Simulation summary

At the HSE06 (VASP, on relaxed structures, arrangements: 3, test path: True) level, C diffusion via the Si²⁺-O-Si⁴⁺ pathway (across 26, ∠Si-O-Si = 159°) at the rough SiO2/Si(001) interface shows a migration barrier of 0.33 eV.